Calculated properties

Ta diffusion along the symmetrical [1-10] tilt boundary (Σ = 3, (111) boundary plane) in face-centred cubic Cu by r2SCAN (remark: this method missed its lab check) -> segregation energy relative to the most stable site in bulk Cu (negative = favourable) -0.01 eV